crystal, space group, case, theory, remark, principal ¹⁷⁷Hf hyperfine value (smallest in size) [MHz], principal ¹⁷⁷Hf hyperfine value (middle in size) [MHz], principal ¹⁷⁷Hf hyperfine value (largest in size) [MHz]
monoclinic HfO2, P21/c, "In on Hf's site next to interstitial Li, charge -1, spin 1/2, about C1 symmetry, nucleus: Hf with 7 O at 2.07 to 2.24 Å and 1 Li at 2.53 Å, with the most spin", HSE06, "hardly checked against measurements for such a metal; this charge is never the stable one; the orbital term is left out, and may be large; the isotropic part lacks core polarization", -12.5, -30.3, -41.7